DFT results

compound  symmetry  case  functional  remark  result
Zn-Zr co-doped h-BN-like AlN (8.33% Zn, 8.33% Zr of cation sites), constrained to be planar  -  clamped to the wurtzite phase's (0001) plane at -1% biaxial strain, one quasi-random Al40Zn4Zr4N48 cell  r²SCAN+rVV10  -  mean Al charge state from Bader partitioning, positive for electron loss 2.52 e; mean Zn charge state from Bader partitioning, positive for electron loss 1.11 e; mean Zr charge state from Bader partitioning, positive for electron loss 2.29 e; mean N charge state from Bader partitioning, positive for electron loss -2.38 e
the reaction Mo(C6H6)* → Mo(cyclo[CCHCHCHCHCH])* + H* on Si-terminated Mo5Si3(110)  -  -  optB88-vdW//rev-vdW-DF2  the same calculation in rev-vdW-DF2 missed its lab check  intrinsic activation energy of the surface step, from the adsorbed reactant 1.73 eV
cubic BAs  -  As vacancy, net spin 0 μB at charge +1 and 1 μB at charge 0  DD-r²SCAN  the same atoms are lower as another defect  (+1/0) charge transition level above the VBM 0.69 eV; (+1/0) charge transition level below the CBM 1.19 eV
reaction of F⁻ with SiH₃-SiH₃ in water breaking the Si-Si bond (cluster model of Si)  -  6 further explicit waters, etchant at 1 mol/L, associative path  r²SCAN-D4/SMD//B3LYP-D4  this method missed its lab check; the change with temperature is unreliable; rough, as its top isn't a saddle  log₁₀(k_TST/s⁻¹) per bond (80 °C, [etchant] = 1 M) -1.9
4H-SiC  -  Si-site P adjacent to a C vacancy, on the quasi-cubic site of C and the quasi-cubic site of Si, net spin 0 μB at charge +1 and 1 μB at charge 0, in a metastable form at charge +1  HSE06 hybrid DFT  such values missed their lab check  relaxation energy in charge state +1, from the equilibrium geometry of charge state 0 0.53 eV; HR factor, q = +1, starting at the q = 0 geometry 13; effective phonon energy ħΩ in charge state +1, along the +1/0 configuration coordinate 37 meV; relaxation energy in charge state 0, from the equilibrium geometry of charge state +1 0.51 eV; HR factor, q = 0, starting at the q = +1 geometry 11; effective phonon energy ħΩ in charge state 0, along the +1/0 configuration coordinate 39 meV
NiSi₂  No. 225  fluorite-type structure, in tension along [111], other stresses relaxed  DFT (PBEsol)  not checked against measurements; in r2SCAN an instability sets in before the peak  nominal tensile strain at the stress maximum 26.2 %
galena (PbS)  Fm-3m  interstitial F, with the pure elements as reservoirs  HSE06 hybrid DFT  a lower state may be missing; not checked against measurements  formation energy for EF in the middle of the band gap -2.27 eV; favored charge state for the Fermi level at the gap center -1 e; ΔEf(q = -1) with the Fermi energy at the VBM -1.87 eV
reaction Ni(Me-amd)2* → Ni(Me-amd)* + Me-amd* on Al/Ni-terminated NiAl(110) precovered with 1.8 CH3CH(CH2)CH3 per nm²  -  1.64 nm² cell, Me-amd: N,N'-dimethylacetamidinate  rev-vdW-DF2  this method missed its lab check on clean surfaces' barriers  intrinsic activation energy of the surface step, from the adsorbed reactant 0.82 eV; ETS relative to the gas-phase reactant -2.53 eV
alpha-cristobalite SiO₂ (101) surface carrying 4.9 × 10¹⁴ single silanols/cm²  -  band of the bend of OH bonded to Hf and Si (one mode per cell) at the reacting site after the step Al-O-H* + HfCl4 → Al-O-HfCl3* + HCl (earlier: AlMe3 monomer binds at O-H and loses Me as CH4, then H2O replaces the grafted group's Me with OH, releasing CH4 (twice)), 1.6 nm² cell  rev-vdW-DF2  such values missed their lab check in r2SCAN+rVV10; the product may have lower forms  harmonic frequency 1174 cm-1
Ga dangling bond back-bonded to three N atoms near the interface of SiO₂ on the polar faces of GaN  -  0.7 Å into the GaN from interface 1, the Ga face, (0001), of GaN against SiO2, total charge 0, reaction: among the atoms of Ga-F + H2O, a step that breaks Ga-O, Ga-F and O-H and forms Ga-O, Ga-O and F-H  HSE06 hybrid DFT  one path at one site in one model; a more direct path may be much lower; an end point may not be fully relaxed; may include a change elsewhere in the stack; not checked against measurements  forward energy barrier 1.47 eV; energy of the transition state relative to the final state 0.08 eV
aqueous complexation of [Hf(OH)₂(H₂O)₆]²⁺ by C₆H₆O₃ yielding [Hf(C₆H₅O₃)(OH)(H₂O)₄]²⁺ + 3 H₂O  -  ligand, in any protonation state: maltolate  ωB97M-V/SMD//B3LYP-D4 with 12 explicit outer waters  not checked against measurements, and ωB97M-V/SMD's mean absolute error on binding constants is 2.5 log units  base-10 logarithm of the equilibrium constant at 25 °C 10.4; standard free energy of reaction (ΔG°_r, 25 °C) -59.6 kJ mol⁻¹
otherwise hydrogen-terminated Si(110) surface  -  band of the Si-H stretch of SiH bonded to three Si (mixed with the Ge-H stretch of GeH3 bonded to Si; 3 modes per cell) at the reacting site after the step Ge2H6(g) → GeH3* + GeH3* (at two bonded surface atoms (bare Si and bare Ge)), 1.3 nm² cell  r²SCAN+rVV10  the product may have lower forms  harmonic frequency ω of the band's lowest-frequency mode 2154 cm-1; maximum harmonic wavenumber among the band's modes 2180 cm-1; harmonic frequency ω seen with the IR field perpendicular to the surface plane 2167 cm-1; harmonic frequency for in-plane polarization 2155 cm-1